Simulation summary

Neutral Ti_W (next to 12 Ti and 2 W) in orthorhombic Ti1 W1 in Pmmn (32-atom host supercell, Ti-rich regime) was studied in r2SCAN+D3(BJ) (remark: doubtful: it includes the strain energy of another functional's geometry), where its formation energy equals 0.34 eV.

Within revTPSS, neutral Ge_Si in hexagonal ordered Sn0.5Ge0.25Si0.25 in P6_3mc (32-atom supercell, elemental reference states) (remark: doubtful: it includes the strain energy of another functional's geometry) is found to have a formation energy of -0.30 eV.

Neutral Si_i in monoclinic Ag2 Si4 Y3 in C2/m (27-atom supercell, elemental reference states) was studied in HSE06 (remark: doubtful: it includes the strain energy of another functional's geometry), where its formation energy equals 1.53 eV.

Neutral V_Sr (9-fold site) in tetragonal Bi5 Pt1 Sr8 in I-4 (28-atom supercell, elemental reference states) was studied in PBEsol (remark: doubtful: a reported test of magnetic order or of stability may not show what is said of it), where its formation energy equals 2.47 eV.

Within PET-MAD-S 1.6 (machine-learned potential), neutral V_Ga (8-fold site) in rhombohedral Ga4 Pt1 Ru3 in R-3m (32-atom supercell, elemental reference states) is found to have a formation energy of 2.68 eV.

A neutral W-on-Mo antisite (site 1 of 2) in a sheet of W3Mo2S10 (30-atom cell, from the pure elements) was studied in r²SCAN, where its formation energy equals 0.22 eV.

Neutral V_Ge (site 1 of 4) in orthorhombic Ba3 Ge16 Ir4 in Fmmm (46-atom supercell, elemental reference states) was studied in optPBE-vdW (remark: doubtful: it includes the strain energy of another functional's geometry), where its formation energy equals 0.52 eV.

Neutral Fe_Cu in quadruple perovskite SrFe4Cu3O12 (40-atom supercell, elemental reference states) was studied in r²SCAN (remark: doubtful), where its formation energy equals -1.74 eV.